DFT results

| formula | space group | system | method | remark | result |
|---|---|---|---|---|---|
| Mg3Ge2 | P4/mbm | - | HSE06 hybrid DFT | - | DOS near EF (about ±0.4 eV) 0.222 states/eV per atom |
| CrFeIr2 | No. 25 | C_i[0], periodic cell with 32 atoms | r2SCAN+rVV10 | doubtful: the cells may be in different spin or electronic states, so their differences needn't come from the stated change | DOS near EF (about ±0.4 eV) 0.713 states/eV per atom |
| RhAl5 | I4/mcm | - | r2SCAN meta-GGA | - | DOS near EF (about ±0.4 eV) 0.289 states/eV per atom |
| CsGaCl3 | No. 2 | (010) facet, 19.9 Å thick film | r2SCAN meta-GGA | doubtful: it includes the strain energy of another functional's geometry | surface energy per unit area 0.12 J/m² |